Calculated properties

Ca2TaNbN4 [P2/m]
functional: r2SCAN meta-GGA
11 component of the elastic stiffness tensor in Voigt notation: 418 GPa
12 component of the elastic stiffness tensor in Voigt notation: 98.5 GPa
13 component of the elastic stiffness tensor in Voigt notation: 109 GPa
22 component of the elastic stiffness tensor in Voigt notation: 428 GPa
23 component of the elastic stiffness tensor in Voigt notation: 108 GPa
33 component of the elastic stiffness tensor in Voigt notation: 404 GPa

Ni5O8 [Imm2]
functional: r2SCAN+U
44 component of the elastic stiffness tensor in Voigt notation: 59.7 GPa
55 component of the elastic stiffness tensor in Voigt notation: 76.6 GPa
66 component of the elastic stiffness tensor in Voigt notation: 24.7 GPa

ScMnFe [Imma]
functional: r2SCAN meta-GGA
44 component of the elastic stiffness tensor in Voigt notation: 59.3 GPa
55 component of the elastic stiffness tensor in Voigt notation: 54.0 GPa
66 component of the elastic stiffness tensor in Voigt notation: 33.7 GPa

Mn2Ir [Cmcm]
functional: r2SCAN meta-GGA
11 component of the elastic stiffness tensor in Voigt notation: 237 GPa
12 component of the elastic stiffness tensor in Voigt notation: 121 GPa
13 component of the elastic stiffness tensor in Voigt notation: 119 GPa
22 component of the elastic stiffness tensor in Voigt notation: 259 GPa
23 component of the elastic stiffness tensor in Voigt notation: 102 GPa
33 component of the elastic stiffness tensor in Voigt notation: 238 GPa

Y3NS3 [Pnma]
functional: r2SCAN meta-GGA
11 component of the elastic stiffness tensor in Voigt notation: 124 GPa
12 component of the elastic stiffness tensor in Voigt notation: 42.7 GPa
13 component of the elastic stiffness tensor in Voigt notation: 47.5 GPa
22 component of the elastic stiffness tensor in Voigt notation: 163 GPa
23 component of the elastic stiffness tensor in Voigt notation: 54.5 GPa
33 component of the elastic stiffness tensor in Voigt notation: 98.1 GPa

KLaO2 [R-3m]
functional: r2SCAN meta-GGA
11 component of the elastic stiffness tensor in Voigt notation: 165 GPa
12 component of the elastic stiffness tensor in Voigt notation: 58.6 GPa
13 component of the elastic stiffness tensor in Voigt notation: 33.0 GPa
33 component of the elastic stiffness tensor in Voigt notation: 94.3 GPa
44 component of the elastic stiffness tensor in Voigt notation: 26.0 GPa
14 component of the elastic stiffness tensor in Voigt notation: -0.8 GPa

ScMgZn6 [Amm2]
functional: r2SCAN meta-GGA
11 component of the elastic stiffness tensor in Voigt notation: 163 GPa
12 component of the elastic stiffness tensor in Voigt notation: 60.9 GPa
13 component of the elastic stiffness tensor in Voigt notation: 38.9 GPa
22 component of the elastic stiffness tensor in Voigt notation: 114 GPa
23 component of the elastic stiffness tensor in Voigt notation: 54.9 GPa
33 component of the elastic stiffness tensor in Voigt notation: 130 GPa

CoNi6Rh2 [C2/m]
functional: r2SCAN meta-GGA
11 component of the elastic stiffness tensor in Voigt notation: 366 GPa
12 component of the elastic stiffness tensor in Voigt notation: 178 GPa
13 component of the elastic stiffness tensor in Voigt notation: 134 GPa
22 component of the elastic stiffness tensor in Voigt notation: 292 GPa
23 component of the elastic stiffness tensor in Voigt notation: 189 GPa
33 component of the elastic stiffness tensor in Voigt notation: 354 GPa

SrRhGa2 [Cmcm]
functional: r2SCAN meta-GGA
11 component of the elastic stiffness tensor in Voigt notation: 132 GPa
12 component of the elastic stiffness tensor in Voigt notation: 28.3 GPa
13 component of the elastic stiffness tensor in Voigt notation: 76.1 GPa
22 component of the elastic stiffness tensor in Voigt notation: 79.1 GPa
23 component of the elastic stiffness tensor in Voigt notation: 33.0 GPa
33 component of the elastic stiffness tensor in Voigt notation: 103 GPa

CaScCu2Ga2 [P-3m1]
functional: r2SCAN meta-GGA
11 component of the elastic stiffness tensor in Voigt notation: 182 GPa
12 component of the elastic stiffness tensor in Voigt notation: 52.7 GPa
13 component of the elastic stiffness tensor in Voigt notation: 24.2 GPa
33 component of the elastic stiffness tensor in Voigt notation: 107 GPa
44 component of the elastic stiffness tensor in Voigt notation: 32.0 GPa
14 component of the elastic stiffness tensor in Voigt notation: 3.6 GPa

La4GeAsTe2 [P2/m]
functional: r2SCAN+rVV10
11 component of the elastic stiffness tensor in Voigt notation: 109 GPa
12 component of the elastic stiffness tensor in Voigt notation: 32.5 GPa
13 component of the elastic stiffness tensor in Voigt notation: 46.2 GPa
22 component of the elastic stiffness tensor in Voigt notation: 109 GPa
23 component of the elastic stiffness tensor in Voigt notation: 46.2 GPa
33 component of the elastic stiffness tensor in Voigt notation: 93.2 GPa

Mo2CoNi [Pmm2]
functional: r2SCAN meta-GGA
44 component of the elastic stiffness tensor in Voigt notation: 105 GPa
55 component of the elastic stiffness tensor in Voigt notation: 31.1 GPa
66 component of the elastic stiffness tensor in Voigt notation: 96.2 GPa